DFT-r2SCAN gives SrCa3Cu (space group Pm-3m) an absorption of a small sphere in water (400 to 700 nm) of 63 μm²/μm³ and an absorption of a small sphere in water (700 to 1350 nm) of 6.4 μm²/μm³.
DFT-r2SCAN predicts that Mn2AuC (space group P63/mmc) has an absorption of a small sphere in water (400 to 700 nm) of 16 μm²/μm³ and an absorption of a small sphere in water (700 to 1350 nm) of 3.9 μm²/μm³.
DFT-r2SCAN predicts that Ir4Zn5 (space group I4/mmm) has an absorption of a small sphere in water (400 to 700 nm) of 13 μm²/μm³ and an absorption of a small sphere in water (700 to 1350 nm) of 5.8 μm²/μm³.
DFT-r2SCAN gives ScHfPdPt (space group F-43m) an absorption of a small sphere in water (400 to 700 nm) of 30 μm²/μm³ and an absorption of a small sphere in water (700 to 1350 nm) of 6.4 μm²/μm³.